At the DFT-r2SCAN level, orthorhombic scandium hafnium boride (ScHfB4) (Immm) shows a ρ of 7.427 g/cm³, a mean nearest-neighbor separation of 2.046 angstrom, an a-axis length of 3.137 angstrom, a lattice parameter b of 5.440 angstrom, a cell parameter along the c axis of 6.988 angstrom and an avg. NN distance at the Hf site (12 neighbors) of 2.518 angstrom.
At the DFT-r2SCAN level, zinc-blende MgSe (F-43m) shows a ρ of 3.262 g/cm³, a mean nearest-neighbor separation of 2.575 angstrom, an a-axis length of 5.947 angstrom and an avg. NN distance at the Se site (4 neighbors) of 2.575 angstrom. Experiment gives MgSe (cubic) a density of 4.2 g/cm³.
According to DFT-r2SCAN, orthorhombic intermetallic CaLaIrGa (Amm2) has a ρ of 7.357 g/cm³, a mean nearest-neighbor separation of 2.811 angstrom, an a-axis length of 4.010 angstrom, a lattice parameter b of 4.248 angstrom, a cell parameter along the c axis of 11.68 angstrom and an avg. NN distance at the Ga site (2 neighbors) of 2.578 angstrom.
According to DFT-r2SCAN, hexagonal intermetallic Mo3Rh2Ni (P-6m2) has a ρ of 10.85 g/cm³, a mean nearest-neighbor separation of 2.674 angstrom, an a-axis length of 2.731 angstrom, a cell parameter along the c axis of 13.09 angstrom and an avg. NN distance at the Rh site (12 neighbors) of 2.729 angstrom.
At the DFT-r2SCAN level, stishovite (SiO2) (P42/mnm) shows a ρ of 4.266 g/cm³, a mean nearest-neighbor separation of 1.762 angstrom, an a-axis length of 4.183 angstrom, a cell parameter along the c axis of 2.673 angstrom and an avg. NN distance at the Si site (6 neighbors) of 1.778 angstrom. Measurements on SiO2 (P42/mnm) find a density of 4.29 g/cm³ (stishovite, from X-ray cell) and a = 4.18 Å (stishovite, 296 K, X-ray diffraction).
At the DFT-r2SCAN level, orthorhombic intermetallic NiAl (Cmcm) shows a ρ of 5.819 g/cm³, a mean nearest-neighbor separation of 2.370 angstrom, an a-axis length of 2.640 angstrom, a lattice parameter b of 9.194 angstrom, a cell parameter along the c axis of 4.029 angstrom and an avg. NN distance at the Al site (2 neighbors) of 2.424 angstrom. In the lab, NiAl (Pm-3m) shows a density of 5.9 g/cm³ (298 K).
At the DFT-r2SCAN level, hexagonal lanthanum gold silicide (La2AuSi3) (P-6m2) shows a ρ of 6.830 g/cm³, a mean nearest-neighbor separation of 2.713 angstrom, an a-axis length of 4.229 angstrom, a cell parameter along the c axis of 8.774 angstrom and an avg. NN distance at the Au site (3 neighbors) of 2.442 angstrom.
At the DFT-PBEsol level, orthorhombic intermetallic Zr7NbPd2 (Amm2) shows a ρ of 7.914 g/cm³, a mean nearest-neighbor separation of 2.914 angstrom, an a-axis length of 4.715 angstrom, a lattice parameter b of 4.703 angstrom, a cell parameter along the c axis of 17.87 angstrom and a mean interatomic distance between niobium and its 14 nearest neighbouring atoms of 3.180 angstrom.
At the r2SCAN+rVV10 level, monoclinic GeIBr (C2/m) shows a ρ of 4.711 g/cm³, a mean nearest-neighbor separation of 2.761 angstrom, an a-axis length of 13.70 angstrom, a lattice parameter b of 4.129 angstrom, a cell parameter along the c axis of 7.121 angstrom and a lattice angle β of the conventional cell of 102.1 °.
According to r2SCAN+rVV10, trigonal ordered TiSSe0.5Te0.5 (P3m1) has a ρ of 4.587 g/cm³, a mean nearest-neighbor separation of 2.496 angstrom, an a-axis length of 3.529 angstrom, a cell parameter along the c axis of 12.30 angstrom and an avg. NN distance at the Ti site (6 neighbors) of 2.542 angstrom.
At the DFT-PBEsol level, Lu4Au3Li (P4/mmm) shows a ρ of 12.57 g/cm³, a mean nearest-neighbor separation of 2.987 angstrom, an a-axis length of 3.521 angstrom, a cell parameter along the c axis of 13.82 angstrom and an avg. NN distance at the Lu site (14 neighbors) of 3.233 angstrom.
According to DFT-r2SCAN, rhombohedral intermetallic Ba2CdCu (R3m) has a ρ of 4.525 g/cm³, a mean nearest-neighbor separation of 3.106 angstrom, an a-axis length of 4.725 angstrom, a cell parameter along the c axis of 25.66 angstrom and an avg. NN distance at the Cd site (3 neighbors) of 2.728 angstrom.